First-principles data

- RhSi (rhodium monosilicide) (Pnma), site-exchange disorder, long-range atomic order 0.76, ordered limit 1, random limit 0: PBEsol (remark: the lattice partly rebuilt itself on relaxing; a cell changed shape, which a film might not allow) typical nearest-neighbor distance d(Rh–Rh) 2.78 Å, typical distance d(Rh–Si) to the closest Si atom 2.35 Å, typical nearest-neighbor distance d(Si–Si) 2.61 Å